| compound | space group | case | theory | remark | result |
|---|---|---|---|---|---|
| diamond cubic Si | Fd-3m | Na on Si's site, in the growth that favours it most, with chemical potentials relative to the elements of -0.14 eV for Na and 0 eV for Si | r²SCAN with HSE06 band edges | an unsure finite-size correction; not checked against measurements | formation energy with Fermi level at valence band top (charge -3) 8.01 eV |
| β-Si₃N₄ (0001) surface with NH₂ and NH densities of 6.0 and 6.0 nm⁻², respectively | - | reaction N-HfCl3* + N2H4 → N-HfCl2(NHNH2)* + HCl (co-reactant's ligand exchange; following N-H* + HfCl4 → N-HfCl3* + HCl; the grafted Hf is bonded to one N and three NH2 of the surface), 1.50 nm² cell | transition-state theory on r²SCAN+rVV10 | this method missed its lab check on barriers; a higher saddle may lie on the way; the products lie above the transition state | log10 of the rate constant of crossing the barrier in s⁻¹ (from an intermediate, 300 °C) 3.0; log10 of the rate constant of crossing the barrier in s⁻¹ (from an intermediate, 400 °C) 4.5 |
| amorphous InGaZnO4 of low density (5.24 g/cm³) | - | Ga atom (bonded to 4 O at 1.79 to 1.89 Å), defect-free, quenched sample 3 | r2SCAN | such values missed their lab check; a learned potential made the glass | quadrupole coupling C_Q of ⁷¹Ga 14.4 MHz; field-gradient asymmetry η 0.53 |
| reactant complex of the gas-phase protolysis Rh(Me-amd)(CO)2 + HI → RhI(CO)2 + HMe-amd | - | singlet; HMe-amd: N,N'-dimethylacetamidine, Me-amd: N,N'-dimethylacetamidinate | PBE0-D3(BJ)//ωB97X-D3(BJ) | not checked against measurements | enthalpy at 298 K relative to the separated reactants -44.9 kJ/mol |
| Cu | Fm-3m, no. 225 | substitutional Cl-S pair (both on Cu sites), 108-site supercell | PBEsol on rescaled r²SCAN geometries | the same calculation in r2SCAN missed its lab check on indium's pairs in Cu and Ag; the two sharing one site, which wasn't tried, may be lower; the interaction reaches far, so further shells and periodic images may matter | binding energy (of the most stable configuration found, positive if they attract) 0.412 eV |
| polar orthorhombic (Pca21) Hf0.5Zr0.5O2 with Sm on 18.8% of the cation sites and compensating vacancies on 4.69% of the O sites | - | stress-free, one quasi-random Hf13Zr13Sm6O61 cell | r²SCAN+rVV10 | not checked against measurements; the polar phase is strongly distorted; a more distorted form of the stress-free polar phase is lower | lattice constant a 5.265 Å; lattice constant b 5.153 Å; lattice constant c 5.163 Å |
| alpha-quartz SiO₂ | - | carbon in an interstitial position (Cᵢ), with the pure elements as reservoirs | HSE06 | a lower state may be missing; not checked against measurements | formation energy with Fermi level in mid gap 4.95 eV; most stable charge with Fermi level in mid gap 0.00 e; formation energy with Fermi level at valence band top (charge +4) -1.85 eV; formation energy with Fermi level at valence band top (charge +2) -0.68 eV; formation energy with Fermi level at valence band top (charge 0) 4.95 eV; formation energy with Fermi level at valence band top (charge -1) 10.55 eV |
| adlayer of hydrogen atoms on the Si/Ti-terminated (131) facet of TiSi₂ in the C54 structure (unit cell with a < b < c) | - | 1.11 nm² cell | optB88-vdW//rev-vdW-DF2 | not checked against measurements | mean formation energy per adsorbate (0.9 per nm², against H2(g)) -0.22 eV; mean formation energy per adsorbate (2.7 per nm², against H2(g)) -0.20 eV; mean formation energy per adsorbate (5.4 per nm², against H2(g)) -0.17 eV; mean formation energy per adsorbate (8.1 per nm², against H2(g)) -0.17 eV; mean formation energy per adsorbate (10.9 per nm², against H2(g)) -0.18 eV; mean formation energy per adsorbate (13.6 per nm², against H2(g)) -0.17 eV |
| F-covered Mo(100) at a coverage of 30.3 F atoms/nm², starting from the clean surface | - | removal of one surface atom as MoF2(g), 0.79 nm² cell | rev-vdW-DF2//r²SCAN+rVV10 | not checked against measurements; a rebuilt layer, which a real surface needn't reach; an upper bound; its electronic state is in doubt; r2SCAN+rVV10's magnetism here may be an artefact | removal energy (at the easiest site found, with any ligands taken from the surface) 4.23 eV |
| gas-phase dissociation GeH3(tBu) → GeH3 + tBu | - | - | B2GP-PLYP-D3(BJ)//ωB97X-D3(BJ) | not checked against measurements | bond dissociation energy at 0 K 2.98 eV |
| Si₂₇C₁₈O₄₅H₅₄ supercell representing low-k OSG (SiCOH) with 2 terminal methyls per 3 Si | - | reaction Si-CH3 + H2 → Si-H + CH4 of one molecule with one Si-CH3 bond, at one 1.83 Å bond picked as typical, with the attacked Si bonded to 3 O and 1 C, and the leaving C to 3 H and 1 Si at angles of 109°, 111° and 112° to the bond | PBE0-D3(BJ) on r²SCAN+rVV10 geometries | the glass is a bond-switching model | computed gap of the cell at Γ (before the molecule comes) 7.97 eV; computed gap of the cell at Γ (with the molecule beside it, before it reacts) 8.04 eV; computed gap of the cell at Γ (at the transition state) 6.63 eV; computed gap of the cell at Γ (in the product) 8.03 eV |
| amorphous multicomponent oxide with In, Ga and Zn cations in a mole ratio of 1:1:2 | - | H atom (of a hydroxyl; nearest O at 0.988 and 1.74 Å; its O has Zn at 1.92 Å (which has 4 O), Zn at 2.01 Å (4 O), In at 2.45 Å (6 O)) at interstitial H (charge +1; as a hydroxyl; nearest metals Zn at 2.3 Å, Zn at 2.5 Å, Ga at 2.5 Å, In at 2.9 Å and Ga at 3.0 Å) | r2SCAN | such values missed their lab check, which had only other elements; a learned potential made the glass | quadrupole coupling C_Q of ²H 0.224 MHz; field-gradient asymmetry η 0.03 |
| iridium interstitial in hydrogenated silicon nitride glass (SiN:H), 20 at.% hydrogen | - | charge 0, mean over cells' lowest sites | HSE06 on r²SCAN geometries | not checked against measurements; the glass is a bond-switching model | solution energy (against a free Ir atom) -4.94 eV |
| pristine (110) facet of W | - | ordered monolayer of the phosphonic acid C4H11O3P (R-PO(OH)2 → RPO3H* + ½ H2, R = butyl), 3.54 molecules per nm², 1 per cell | BEEF-vdW on rev-vdW-DF2 geometries | not checked against measurements | reaction energy per molecule (from the uncoated surface and the gas, negative if favourable) -2.44 eV; work function of the uncoated surface 5.05 eV |
| Ar–I pair (neutral atoms, isolated) | - | lowest electronic state found, relative to the separate atoms | scalar-relativistic MP2 | not checked against measurements | interaction energy (0.4 Å apart) 3104.0 eV; interaction energy (0.45 Å apart) 2264.2 eV; interaction energy (0.5 Å apart) 1704.0 eV; interaction energy (0.6 Å apart) 1004.8 eV; interaction energy (0.7 Å apart) 605.5 eV; interaction energy (0.8 Å apart) 387.7 eV |
| single Ru adatom at the triangular-microfacet B-type step edge of Ru(0001), In-substituted at every third edge site | - | - | r²SCAN+rVV10 | this method missed its lab check on barriers; the adatom is metastable, as it's lower once it enters or rearranges the surface; the program warned about an electronic state; functionals disagree on its spin; the slab's magnetism may be an artefact; the added element's arrangement is assumed | hopping barrier on the upper terrace 0.637 eV; hopping barrier along the step's foot 1.175 eV; Ehrlich-Schwoebel barrier by a hop (descent saddle less terrace saddle) 0.461 eV; Ehrlich-Schwoebel barrier by exchange (descent saddle less terrace saddle) -0.013 eV |
| stack of HfO2/nitrided SiO2 on Si(001) | - | interface 3, the second interface of SiO2 with HfO2 | r2SCAN | one small model of the interface; the same calculation in HSE06 missed its lab check | valence band offset (VBM of amorphous SiO2 less that of amorphous HfO2) -0.50 eV; conduction band offset (CBM of amorphous HfO2 less that of amorphous SiO2) -1.42 eV |
| amorphous In-Zn oxide (In:Zn = 1:5) | - | O vacancy (charge +1; the missing O was bonded to 3 In; nearest metals In at 2.0 Å, In at 2.0 Å, In at 2.2 Å, Zn at 3.2 Å and Zn at 3.2 Å) | HSE06 on r²SCAN geometries | not checked against measurements; a learned potential made the glass; it may ionize in a larger cell; this form is never the stable one in HSE06 | standard deviation of the whole ESR pattern from In, Ga and H hyperfine splittings 265.7 mT; standard deviation of the whole ESR pattern from In, Ga and H hyperfine splittings (without the nucleus that adds most) 53.8 mT; participation ratio of the spin (as a share of a cell of about 150 atoms) 0.067 |
| the reaction MoF6* + SiH3* → MoF5* + SiH3F* on Si-terminated tetragonal MoSi2(112) | - | - | RPBE//rev-vdW-DF2 | the saddle is only one stage's, and another may be higher; DFT didn't follow the whole path | activation barrier from the separately adsorbed reactants 1.68 eV |
| Ru vacancy in a stack of amorphous HfO2 between Ru(0001) electrodes | - | in the electrode's outer plane at interface 1, at a site bonded to 1 Hf + 9 Ru, 10.5×10¹³ per cm² | PBEsol | one site in one model; only its sign was checked against measurements | shift of the electron barrier (positive if the effective work function rises) -0.09 eV |
| MeSO3H adsorbed on bare Co(0001) | - | coverage 1.19 per nm², reacted: split into CH3SO2 (on Co) and OH (on Co), 1 S-O bond opened | vdW-DF2 | the same calculation in r2SCAN+rVV10 missed its lab check; other products may be lower | reactive adsorption energy from the gas (negative if exothermic) -1.92 eV |
| 4H-SiC(000-1) with single-bilayer steps and hydrogen passivation everywhere but the reaction site | - | reaction SiH3* + H* → SiH2* + H2(g) (elimination from an adsorbed fragment; the group's H leaves with the other site's H, and its Si atom bonds to that site) at an atom of a step's edge and a top atom bonded to it (Si-SiH3 and C-H), 2.62 nm² cell | r²SCAN+rVV10 | not checked against measurements | activation barrier 3.75 eV; reverse barrier (from the adsorbed products) 1.72 eV |
| perovskite-type SrTiO₃/BaZrO₃ superlattice with (001) interfaces | - | 2 and 2 cation planes in turn, stress-free, space group Pc | r²SCAN+rVV10 | not checked against measurements | effective coordination number of Ba 11.0; largest displacement of Ba from its ideal site 0.24 Å; mean bond length of Ti 1.914 Å; shortest bond of Ti 1.845 Å; effective coordination number of Ti 4.7; largest displacement of Ti from its ideal site 0.27 Å |
| Pt | Fm-3m, no. 225 | hydrogen interstitial migration | PBEsol on rescaled r²SCAN geometries | the same calculation in r2SCAN missed its lab check on activation energies; run without spin, though r2SCAN would give the crystal moments | migration barrier for diffusion in three dimensions (without zero-point energy) 0.10 eV; migration barrier for diffusion in three dimensions (with zero-point energy from r2SCAN) 0.11 eV |